First-principles data

Crystal  System  Method  Electron effective mass m* [m0]
wurtzite-stannite Cu$_{2}$MgSiSe$_{4}$  (010)-plane biaxial strain: +3%  GGA-PBEsol  0.11